Computed values

optB88-vdW//rev-vdW-DF2 gives CH3(ads) on Ir(100) (1.19 nm² cell) an average chemisorption or physisorption energy per adsorbate at 0.8 per nm², negative if bound of -2.33 eV, an average chemisorption or physisorption energy per adsorbate at 3.4 per nm², negative if bound of -2.36 eV, an average chemisorption or physisorption energy per adsorbate at 5.0 per nm², negative if bound of -2.37 eV, an average chemisorption or physisorption energy per adsorbate at 6.7 per nm², negative if bound of -2.38 eV, an average chemisorption or physisorption energy per adsorbate at 8.4 per nm², negative if bound of -2.24 eV and an average chemisorption or physisorption energy per adsorbate at 10.1 per nm², negative if bound of -2.07 eV.
HSE06 ΔSCF gives an O atom (bonded to 2 Si at 1.63 to 1.67 Å with an angle of 134°; 2.9 Å from the defect's centre; 0.3 Å into the amorphous SiO2 from the interface) at a Si dangling bond (backed by two O and one Si) with added OH (charge 0; 1.6 Å into the amorphous SiO2 from the interface) in a stack of SiO2/Si(110) interface (remark: atoms' shifts narrowly missed their lab check; one small model of the interface) an O 1s core-electron binding energy shift (ΔCEBE), zeroed at the interior average of the amorphous SiO2 film without the defect of -0.90 eV.
DD-PBE0 on HSE06 geometries predicts that C on N's site next to Ti on Al's site in wurtzite AlN (P63mc) (charge +1, spin 1/2, about C3v symmetry, nucleus: Al with 3 N at 1.87 to 1.89 Å and 1 C at 1.98 Å, 1.98 Å from the atom with the most spin, mean of 3 alike) has a ²⁷Al quadrupolar coupling constant of 3.67 MHz and a Voronoi spin population of the atom of 0.007 electrons.
r2SCAN on HSE06 geometries gives Mn_Sn in rutile SnO2 (charge +1, spin 2, about C2v symmetry, nucleus: Sn with 6 O at 2.02 to 2.25 Å, 3.94 Å from the atom with the most spin, mean of 2 alike) a Voronoi spin population of the atom of -0.006 electrons.
PBEsol on r2SCAN geometries predicts that Ga_i in Mo3Si (Pm-3n, No. 223) (remark: not checked against measurements) has a dissolution energy of Ga, referenced to bulk Ga of 6.12 eV.
DFT-HSE06 predicts that the Mg_Zr–V_O center in baddeleyite (ZrO2) (charge +1, spin 1/2, on the O site with 3 Zr at a mean 2.09 Å, about C1 symmetry, nucleus: Mg with 6 O at 2.06 to 2.19 Å, part of the defect, 2.19 Å from the atom with the most spin) (remark: this charge is never the stable one; the isotropic part lacks core polarization) has a ²⁵Mg principal hyperfine coupling constant of smallest magnitude of 1.74 MHz, a ²⁵Mg A-tensor eigenvalue ranked second by absolute value of 2.73 MHz and a largest-magnitude principal value of the ²⁵Mg hyperfine tensor of 2.79 MHz.
harmonic transition-state theory on r2SCAN+rVV10//rev-vdW-DF2 gives NH3(ads) → NH2(ads) + H(ads) on Rh(211) at a Cl precoverage of 5.6 nm⁻² (1.07 nm² cell) (remark: the same calculation in rev-vdW-DF2 missed its lab check on clean surfaces' barriers; the barrier may be too high, as the path starts above the reactants' lowest state; the layer rearranges into a higher form than its reference, and a lower one may exist; the slab's lower magnetic state isn't used) a log10 k_fwd (s⁻¹) at 200 °C of -2.9, a log10 k_fwd (s⁻¹) at 300 °C of -0.1, a log10 k_fwd (s⁻¹) at 400 °C of 1.8 and a log₁₀(k_−1/s⁻¹), reverse step, per site with θ = 1 for each reacting adsorbate, T = 300 °C of 4.1.
DFT-HSE06 predicts that Cr_i in diamond-cubic Ge (at the measured lattice, charge +1, spin 5/2, about Td symmetry, nucleus: Cr with 10 Ge at 2.57 to 2.86 Å, part of the defect and with the most spin) has a Voronoi spin population of the atom of 4.228 electrons, a N_s↑ − N_s↓ in the atom's PAW sphere of 0.035 electrons, a l = 1 component of the spin population in the atom's PAW sphere of 0.035 electrons and a d-orbital spin population in the atom's PAW sphere of 3.917 electrons.
B2GP-PLYP-D3(BJ)//ωB97X-D3(BJ) predicts that the gas-phase dissociation Ni(vtms)(CO)3 → Ni(vtms)(CO)2 + CO (vtms: vinyltrimethylsilane) (remark: not checked against measurements) has a bond strength (BDE, 0 K) of 1.26 eV.
DFT-HSE06 gives polar orthorhombic (Pca21) HfO2 with Mg on 3.12% of the cation sites, compensating vacancies on 1.56% of the O sites and uncompensated vacancies on 3.12% of the O sites (stress-free, one quasi-random Hf31MgO61 cell, single domain, axis 1 the long one and 3 along the polarization as counted from fluorite) (remark: not checked against measurements) an elastic stiffness coefficient c44 (Voigt notation) of 90 GPa, an elastic stiffness coefficient c55 (Voigt notation) of 78 GPa and an elastic stiffness coefficient c66 (Voigt notation) of 120 GPa.
DD-PBE0 on HSE06 geometries predicts that the N_O–V_Mg center in MgO (Fm-3m, No. 225) (charge +1, spin 1, about Cs symmetry, nucleus: O with 5 Mg at 2.00 to 2.07 Å, 2.97 Å from the atom with the most spin) has a ¹⁷O hyperfine coupling (A_xx + A_yy + A_zz)/3 of -2.07 MHz, an anisotropic ¹⁷O hyperfine coupling constant b (A∥ = a + 2b) of -1.30 MHz, a ¹⁷O nuclear quadrupole coupling e²Qq/h of 1.07 MHz and a Voronoi spin population of the atom of 0.011 electrons.
HISS predicts that C on Si's site next to a vacancy of O in α-quartz SiO2 (P3221) (net spin 1 μB at charge +1 and 0 μB at charge 0, in a metastable form at charge 0) (remark: one charge is never the lowest (negative U); other motions may carry the capture; one vibration describes it poorly; such barriers missed their lab check, and real ones can be far lower) has a ΔE_b for e⁻ capture (Marcus), initial charge state +1 of 0.16 eV.